Simulation summary

rev-vdW-DF2 predicts that the reaction RhCl(CO)2* → Rh(CO)2* + Cl* on Rh(111) precovered with 6.0 NH per nm² (1.01 nm² cell) (remark: the barrier may be too high, as the path starts above the reactants' lowest state; the saddle has no imaginary mode on a rigid slab) has a r(Rh···Cl) of the scissile bond in the transition structure of 4.13 angstrom, a net charge on the adsorbate at the saddle point (Bader partitioning) of -0.55 e and a ZPE difference between transition state and initial state of -0.01 eV.